We ran PW91 on Ba3ZrTi2O9 [P-3m1] and found that its calculated electronic band gap is 2.01 eV.
When CsH2SbO4 [P2_1] (-2.25% equibiaxial strain in (001)) is calculated with mBJ, the calculated electronic band gap is 4.91 eV.
When Zn6S5Se [P3m1] (-0.75% equibiaxial strain in (0001)) is calculated with DFT-PBEsol, the calculated electronic band gap is 1.54 eV.
When TaReSe4 [P2/m] is calculated with LDA (VWN), the calculated electronic band gap is 0.00 eV.